DFT results

## cesium rubidium silver arsenide (CsRb2Ag3As2) (R-3m), -4.5% (0001) biaxial strain
r2SCAN results
mean electron effective mass: 0.25 electron masses

## beryllium cadmium telluride (Be4CdTe5) (P3m1)
PBEsol results
mean electron effective mass: 0.58 electron masses

## francium lithium mercury sulfide (FrLiHgS2) (I-4m2), lattice parameters set to FrLiHgSe2 values
r2SCAN results
mean electron effective mass: 0.21 electron masses

## Ga3Al2As5 (I-4m2), +3% uniaxial strain along [100]
r2SCAN results
mean electron effective mass: 0.09 electron masses

## MnCd7SeTe7 (Pmm2)
r2SCAN results
mean electron effective mass: 0.09 electron masses

## Mg3Cd4Se7 (R3m), on the lattice of Mg3Zn4Se7
r2SCAN+SOC results
mean electron effective mass: 0.18 electron masses

## Sn3Hf2S6Se4 (P3m1), under 1 GPa
rev-vdW-DF2 results
mean electron effective mass: 0.52 electron masses

## potassium zinc cadmium hydride (K6ZnCdH10) (I-42m), -1% (001) biaxial strain
PBEsol results
mean electron effective mass: 0.58 electron masses

## SnBrI (Pnma)
r2SCAN+rVV10 results
mean electron effective mass: 0.44 electron masses

## Mg3Cd5S7Te (Cm)
WC results
mean electron effective mass: 0.17 electron masses

## SrRb2F2I2 (I4/mmm), lattice parameters set to Rb2CaF2I2 values
r2SCAN results
mean electron effective mass: 0.36 electron masses

## potassium cadmium titanium oxide (K2CdTiO4) (I-4)
mBEEF results
mean electron effective mass: 0.73 electron masses